Computed values

At the r²SCAN level, a (001) slab of Y₃SiS₂ [Immm, #71] (YS termination above YSi) shows a tensile surface stress averaged over directions of 0.4 N/m.
According to r²SCAN, the (20-1) surface of Cu2TiTe3 [C2/m] (ending in Te over Te and Ti) has a tensile surface stress averaged over directions of 0.5 N/m.